Within r²SCAN+rVV10//rev-vdW-DF2, solid W(C14H25N2)2O2 (C14H25N2 has SMILES CC(=NC1CCCCC1)[N-]C1CCCCC1) (molecular crystal, space group Pna21, 4 formula units per primitive cell, hypothetical packing copied from the Mo analogue) (remark: the same calculation in rev-vdW-DF2 missed its lab check on differences between like compounds) is found to have a static sublimation energy without vibrational contributions of 192.5 kJ mol⁻¹ and a ΔH_subl at 298 K (est., static energy less 2RT) of 187.6 kJ mol⁻¹.

solid Y(C15H26NSi)(C4H14NSi2)2 (C15H26NSi has SMILES Cc1c(C)c(C)[c-]([Si](C)(C)N2CCCC2)c1C, C4H14NSi2 has SMILES C[SiH](C)[N-][SiH](C)C) (P21/c phase, molecular solid, 4 formula units in each primitive cell) was studied in PBE0-D4//rev-vdW-DF2 (remark: the same calculation in rev-vdW-DF2 missed its lab check on differences between like compounds), where its static sublimation energy without vibrational contributions equals 144.3 kJ mol⁻¹, its ΔH_subl at 298 K (est., static energy less 2RT) equals 139.3 kJ mol⁻¹ and its dispersion component (D4) of the static energy of sublimation equals 168.2 kJ mol⁻¹.

Within PBE0-D4//rev-vdW-DF2, Mn2(C8H20O4Sb)4(s) → Mn2(C8H20O4Sb)4(g) (molecular crystal, space group P-1, Z = 1 in the primitive cell) (remark: the same calculation in rev-vdW-DF2 missed its lab check on differences between like compounds) is found to have a static sublimation energy without vibrational contributions of 220.2 kJ mol⁻¹, a ΔH_subl at 298 K (est., static energy less 2RT) of 215.2 kJ mol⁻¹ and a dispersion component (D4) of the static energy of sublimation of 250.6 kJ mol⁻¹.

Within rev-vdW-DF2, the sublimation Ga2(tBu)4(CH5N2)2(s) → Ga2(tBu)4(CH5N2)2(g) (CH5N2 has SMILES C[N-]N) (disordered molecular solid treated as ordered, P21/c symmetry, primitive cell of 2 formula units, packing assumed from the corresponding aluminum compound) (remark: this method missed its lab check on differences between like compounds; this functional's sublimation energies depend on the pseudopotentials) is found to have a static sublimation energy without vibrational contributions of 131.0 kJ mol⁻¹, a ΔH_sub(298 K) of 128.6 kJ mol⁻¹, a static sublimation energy without molecular relaxation of 138.5 kJ mol⁻¹ and a molecular relaxation energy (gas-phase minimum minus isolated molecule at its crystal geometry) of -7.5 kJ mol⁻¹.

solid Fe(C15H19O)(C5H5) (C15H19O has SMILES c1c[cH-]c(OC2C3CC4CC(C3)CC2C4)c1) (P21/c phase, molecular solid, 4 formula units in each primitive cell) was studied in rev-vdW-DF2 (remark: this method missed its lab check on differences between like compounds; this functional's sublimation energies depend on the pseudopotentials), where its static sublimation energy without vibrational contributions equals 132.9 kJ mol⁻¹, its ΔH_subl at 298 K (est., static energy less 2RT) equals 128.0 kJ mol⁻¹, its static sublimation energy without molecular relaxation equals 136.2 kJ mol⁻¹ and its molecular relaxation energy (gas-phase minimum minus isolated molecule at its crystal geometry) equals -3.3 kJ mol⁻¹.